Calculated properties

HSE06 (partly with r2SCAN force constants) + T-matrix and Boltzmann transport run on gallium nitride, substitutional copper impurity at the gallium site (Cu_Ga), q = -1, S = 1/2, n_def = 1 × 10²⁰ cm⁻³, no scattering by free electrons or holes (remark: the same calculation in r2SCAN missed its lab check on dopants that give free carriers; leaves out scattering by the defect's spin or reorientation) finished: mode-averaged phonon scattering rate at 1 THz due solely to defect-induced mass disorder = 0.00034 ns⁻¹, mode-averaged phonon scattering rate at 1.5 THz due solely to defect-induced mass disorder = 0.0018 ns⁻¹, mode-averaged phonon scattering rate at 2 THz due solely to defect-induced mass disorder = 0.0059 ns⁻¹, mode-averaged phonon scattering rate at 3 THz due solely to defect-induced mass disorder = 0.036 ns⁻¹, mode-averaged phonon scattering rate at 4 THz due solely to defect-induced mass disorder = 0.18 ns⁻¹, mode-averaged phonon scattering rate at 6 THz due solely to defect-induced mass disorder = 1.2 ns⁻¹
r2SCAN ΔSCF on r2SCAN+rVV10 geometries run on Ru(0001) (clean surface), surface Ru atom (bonded to 9 Ru, and to N of the adsorbate; level with the adsorbate-free surface's top heavy atom) beside intact adsorbed aniline, adsorbed at a surface density of 0.99 × 10¹⁴ per cm² (remark: its lab check passed, but had no case like this) finished: Ru 3d5/2 core-level binding energy (CLBE, Fermi-level reference, aligned to one measured peak) = 279.84 eV, Ru 3d5/2 CLS relative to the substrate component = -0.15 eV, Ru 3d5/2 core-level shift excluding final-state screening, relative to the same line of the substrate = -0.14 eV, final-state contribution to the Ru 3d5/2 core-level shift relative to the substrate peak = -0.01 eV
r2SCAN+rVV10 run on bare Mo(110) slab, reaction [C6H5N]H* + SiH2(NEt2)2 → [C6H5N]SiH2(NEt2)* + HNEt2 (SiH2(NEt2)2 = bis(diethylamino)silane) at a full inhibitor layer of aniline (bound by aniline → C6H6N* + ½ H2; 2.6 per nm²), surface cell area 1.54 nm² (remark: not checked against measurements) finished: energy change of reaction from isolated reactants to adsorbed products = -0.28 eV, reaction energy to the fully separated products, referenced to the separated reactants = 0.01 eV
RPBE on rescaled rev-vdW-DF2 geometries run on one Hf atom filling a single Si vacancy in the top atomic layer of the Si-terminated (110) facet of Mo3Si (remark: the same calculation in rev-vdW-DF2 missed its lab check on pure metals) finished: E_sub (Hf replacing Si, solid Hf and Si as references) = 1.53 eV, segregation energy ΔE_seg referenced to a like site 3.2 Å beneath the surface (negative values favour this site) = -0.32 eV
r2SCAN on HSE06 geometries run on zinc-blende GaAs (F-43m), P on Ga's site, charge +1, spin 1/2, about C3v symmetry, nucleus: As with 1 P at 2.46 Å and 3 Ga at 2.48 to 2.49 Å, with the most spin, mean of 3 alike finished: ⁷⁵As nuclear quadrupole coupling constant = 130 MHz, ∫(ρ↑ − ρ↓) dV over the atom's Voronoi cell = 0.161 electrons
binary-encounter-Bethe (BEB) theory on Hartree-Fock orbitals with an ωB97M-V threshold run on gaseous Rh(EtCp)(CO)2, name: dicarbonyl(ethylcyclopentadienyl)rhodium (remark: not checked against measurements; Hartree-Fock's electronic state may differ from DFT's) finished: maximum of the total ionization cross section σ_ion(E) for electron collisions = 25.3 Å², electron energy at the ionization cross section maximum = 82 eV
HISS run on an O vacancy with added NH near the interface of amorphous SiO2 on amorphous InGaZnO4, 6.4 Å into the amorphous InGaZnO4 from interface 1 (remark: one site in one model; shallow levels aren't counted; the passivant doesn't stay bonded at the defect; includes a wider rearrangement of the stack) finished: lowest-formation-energy charge state with the Fermi level at the valence band edge of amorphous InGaZnO4 = 4 e, equilibrium defect charge in the n-type limit, EF = EC of amorphous InGaZnO4 = 0.00 e
LAK run on Si_Al substitutional defect in an Mo(110)/amorphous Al2O3/Mo(110) metal-insulator-metal stack, amorphous Al2O3 region, 3.1 Å away from the last atomic plane of the electrode at interface 1, bonded to 4×O, 8.9×10¹³ cm⁻² (remark: one site in one model) finished: number of electrons the electrode gains from the defect, from Bader analysis = 0.39, atoms-in-molecules (AIM) net charge on the silicon atom = 3.35 e
HSE06 on r2SCAN geometries run on amorphous InGaZnO4 generated with a cooling rate of 270 K/ps, O atom (bonded to 3 In and 1 Zn; 3.14 Å from the defect) at an O vacancy holding one H (charge -1; as H on metal; the missing O was bonded to 1 In, 1 Ga and 1 Zn; nearest metals Zn at 1.6 Å, In at 2.0 Å, Ga at 2.5 Å, Zn at 3.1 Å and Zn at 3.5 Å) (remark: such values missed their lab check; a learned potential made the glass; it may ionize in a larger cell; metals trap two of the electrons, and in HSE06 such forms are almost never as stable as charge +1; includes a lasting rearrangement of the glass) finished: ¹⁷O C_Q = 1.36 MHz
r2SCAN on r2SCAN+rVV10 geometries run on clean RuAl(110), C atom (in CH3S; bonded to 3 H and S) of reacted MeSH (split into CH3S (on Ru) and H (on Ru)), adsorbed at a surface density of 1.00 × 10¹⁴ per cm² (remark: other products may be lower) finished: Bader atomic charge q(C) in the electronic ground state = -0.14 e, atoms-in-molecules (AIM) charge on C with the core vacancy present and its charge counted = -1.13 e, Bader electron gain ΔN of the adsorbate in response to core ionization (overestimates the transferred charge) = 0.63
r2SCAN+rVV10 run on Cl2 on amorphous HfO2 with 6.7 OH/nm², molecular adsorbate, areal density 0.84 nm⁻² (remark: one small patch, and a learned potential made the glass) finished: shortest bond length between an Cl atom of the adsorbate and an Hf atom of the surface = 3.31 Å, smallest H-acceptor separation among surface-donated O-H···Cl hydrogen bonds = 2.52 Å, maximum change in Cl–Cl bond length upon adsorption = 0.117 Å
optB86b-vdW run on 180°-twisted (antiparallel) HfS2 bilayer whose stacking slides from AbC AcB to AbC BaC, with -4% biaxial strain applied, stacking notation starts at the bottom, capitals mark anions (remark: not checked against measurements) finished: a (fixed at the monolayer value for the given strain) = 3.468 Å, change in the vacuum-to-vacuum electric potential difference, top minus bottom = -165.1 mV, reversible 2D polarisation P⊥ (half the absolute change in perpendicular dipole moment per unit area) = 0.731 pC/m, C11 component of the monolayer's 2D stiffness tensor = 106.6 N/m, C12 component of the monolayer's 2D stiffness tensor = 25.8 N/m